With TASK, we obtain for interstitial hydrogen near the interfaces of SiO₂ with the two polar faces of GaN (1.8 Å into the amorphous SiO2 from interface 1, the Ga face, (0001), of GaN against SiO2, bonded to 1 O at charge +1, bonded to 1 Ga at charge -1) (remark: one site in one model; the same calculation in HSE06 missed its lab check) an E(+1/-1) − EV, with EV of GaN of 1.80 eV.